The (10-14) surface of UZrC2 (R-3m) was studied in LDA, where its E_surf equals 1.87 J/m².